Calculated properties

## SrHfO3/KNb0.75Ta0.25O3 heterojunction on Ba0.5Ca0.5HfO3(001)
a dielectric-dependent hybrid + spin-orbit coupling results
remark: this method failed a lab check: barrier for electrons
CBO (second layer − the first layer): -2.905 eV

## ZrZn2/6H-SiC(0001) metal-semiconductor junction
r²SCAN with HSE06 band edges results
remark: this method failed its lab check
Schottky barrier Φn: 0.70 eV
Schottky barrier Φp: 2.21 eV

## P4/nmm NaMgAs(001) with a Fddd TiSi2(111) overlayer
r²SCAN+rVV10 with HSE06 band edges results
remark: this method failed a lab check: a barrier's change between two metals on one substrate
Schottky barrier Φn: 1.15 eV
Schottky barrier Φp: 0.60 eV

## a-HfO2 with a TiW overlayer
DFT-r2SCAN results
remark: a learned potential made the glass; this method failed a lab check: effective work function on HfO₂
Φm,eff: 3.648 eV

## 1L h-BN supported on Al(111)
r²SCAN+rVV10 with HSE06 band edges results
Schottky barrier Φn: 2.723 eV
Schottky barrier Φp: 2.898 eV

## V2H/Si(100) metal-semiconductor junction
r²SCAN with HSE06 band edges results
remark: this method failed its lab check
Schottky barrier Φn: 0.41 eV
Schottky barrier Φp: 0.71 eV

## Fm-3m LaSb(100)/P6_3/mmc InGaO3(10-12) interface
r²SCAN+rVV10 results
remark: this method failed a lab check: work of separation
work of separation: 1.29 J/m²

## P-6m2 MoC(11-20)/R32 Ga7Te10(01-12) interface
r²SCAN+rVV10 results
minimum interfacial distance: 2.00 Å
interface dipole (ID): -0.50 eV

## Pnma Ni3B(001)/I4/mmm Ba2ZrS4(001) interface
r²SCAN+rVV10 results
minimum interfacial distance: 2.13 Å
interface dipole (ID): 2.26 eV

## Pmmn Cu3Sn(100) on P4/mmm MnPd(101)
r²SCAN+rVV10 results
work of separation: 2.84 J/m²
minimum interfacial distance: 2.68 Å
contact potential difference Φ(film) − Φ(substrate): -0.04 eV

## P6_3/mmc Ru(0001)/P-4m2 InGaP2(100) [zincblende (110)] interface
r²SCAN+rVV10 results
remark: this method failed a lab check: work of separation
work of separation: 2.94 J/m²

## ScSi/Si(100) metal-semiconductor junction, with B segregated at the interface
DFT-r2SCAN results
γ_int: 1.07 J/m²

## P2_12_12 Pd7Se4(110)/R3m MoS2(0001) interface
r²SCAN+rVV10 results
remark: this method failed a lab check: work of separation
work of separation: 0.77 J/m²

## Fm-3m Co2MnGe(111)/Pnma YCuS2(001) interface
r²SCAN+rVV10 results
remark: this method failed a lab check: work of separation
work of separation: 1.65 J/m²

## R-3m RbLuS2(0001) with a Cmcm Pd3Te2(110) overlayer
r²SCAN+rVV10 with HSE06 band edges results
remark: this method failed a lab check: a barrier's change between two metals on one substrate
Schottky barrier Φn: 2.99 eV
Schottky barrier Φp: 0.25 eV

## P-4m2 HgCdTe2(100) [zincblende (110)] on I-42d CdSiAs2(110)
r²SCAN+rVV10 results
work of separation: 0.53 J/m²
minimum interfacial distance: 2.43 Å
interface dipole (ID): -0.22 eV

## film of I-42d ZnSnSb2(100) on P-4m2 AlGaAs2(001) [zincblende (100)]
r²SCAN+rVV10 with HSE06 band edges results
VBO (film − the substrate): 1.07 eV
CBO (film − the substrate): -0.31 eV

## Ga0.5Al0.5As/In0.125Al0.6875Ga0.1875As0.375P0.625 heterojunction on Ga0.5Al0.5As(110)
HSE06 + spin-orbit coupling results
CBO (second layer − the first layer): -0.264 eV
VBO (first layer − the second layer): 0.333 eV
computed energy gap of the first layer: 1.955 eV
computed energy gap of the second layer: 2.025 eV

## Pnma GdGaO3(001) with a Pm-3m HfRu(110) overlayer
r²SCAN+rVV10 with HSE06 band edges results
remark: this method failed a lab check: a barrier's change between two metals on one substrate; 4f levels left out
Schottky barrier Φn: 2.01 eV
Schottky barrier Φp: 3.81 eV

## Fm-3m LaMg3(111)/Fm-3m Na2O(111) interface
r²SCAN+rVV10 results
minimum interfacial distance: 2.22 Å
interface dipole (ID): 1.92 eV

## Be in place of Ga at the interface of Pt(001) on GaN(0001), 1.42×10¹⁴ per cm²
DFT-r2SCAN results
remark: the cell has a built-in field; a lone dopant may differ; an idealized interface; this method failed its lab check on Si and Ge
electron SBH: 1.65 eV
ΦBp: 0.70 eV

## Ba0.5Ca0.5Hf0.75Sn0.25O3/Pb0.5Ba0.5ZrO3 heterojunction on SrHfO3(001)
a dielectric-dependent hybrid + spin-orbit coupling results
remark: this method failed a lab check: barrier for electrons
CBO (second layer − the first layer): -1.092 eV

## MgEr/ZnO(10-10) metal-semiconductor junction
DFT-r2SCAN results
γ_int: -4.81 J/m²

## amorphous Si0.9Al0.1O1.95 on Si
r²SCAN with hybrid band edges, after melting in r²SCAN results
remark: this method failed its lab check
conduction-band offset ΔEc (insulator relative to the semiconductor): 3.284 eV
valence-band offset ΔEv (hole barrier): 4.917 eV